Simulation summary

AlBiS2 (R-3m) by DFT-HSE06 (remark: doubtful: it includes the strain energy of another functional's geometry) => ΔH_f -0.83 eV per atom
Fe2CoNi4(110) slab (I4/mmm), 8.7 Å thick film by DFT-r2SCAN => workfunction 4.60 eV
Fe5GaAl2 (I4/mmm), neutral Fe vacancy (next to 8 Fe), 32-atom cell by DFT-PBEsol => mean radial displacement of the defect's first coordination shell (positive outward) -0.183 Å, maximum atomic displacement in the host lattice 0.184 Å
Mg2In3GaO8 (R-3m), neutral antisite Ga on the In sublattice, supercell size: 56 atoms, reference: pure elements by SG4 => formation energy -0.86 eV
tetragonal Ba2CaReO6(100) slab, 5.9 Å thick film by DFT-PBEsol => workfunction 2.39 eV
Sr2Au3Bi (Fmmm), neutral Au vacancy (site 2 of 2), 36-atom cell by DFT-r2SCAN => N(E) within ~0.4 eV of E_F 0.265 states/eV per atom
MgCrO3 (R-3), (10-11) surface, 8.2 Å film by DFT-PBEsol => theoretical energy band gap 0.00 eV
Rb2NaNbOF5 (I4mm), neutral F vacancy (4-fold site), 30-atom cell, from the pure elements by DFT-HSE06 (remark: doubtful: it includes the strain energy of another functional's geometry) => formation energy 5.88 eV
ZrNiCuAl (F-43m), Ga incorporated on the Al sublattice, substitution level 1/8 by TM => N(E) within ~0.4 eV of E_F 0.466 states/eV per atom
WCoPt2(100) slab (I4/mmm), 7.5 Å thick film by HSE03 => theoretical energy band gap 0.00 eV
Sr2AuSb (Fm-3m), (110) surface, 8.2 Å film by HISS+SOC => electron affinity 3.00 eV
CaYRhGa (Amm2) by DFT-r2SCAN => lattice parameter a 4.041 Å, b-axis length 4.099 Å, c-axis lattice parameter 11.23 Å, ρ 5.386 g/cm³, ⟨d_NN⟩ 2.769 Å, minimum distance between any two atoms 2.534 Å
Fe8Sn(001) slab (I4/mmm), 7.1 Å thick film by HISS => workfunction 4.36 eV
In4Ga3Sb7 (R3), neutral Sb self-interstitial, supercell size: 28 atoms, reference: pure elements by r2SCAN+D3(BJ) (remark: doubtful) => formation energy 3.34 eV
Rb2PdI6(101) slab (I4/m), 6.3 Å thick film by DFT-HSE06 => theoretical energy band gap 1.32 eV
HfGaAl(100) slab (P4/nmm), 5.8 Å thick film by DFT (LDA) (remark: doubtful) => N(E) within ~0.2 eV of E_F 0.796 states/eV per atom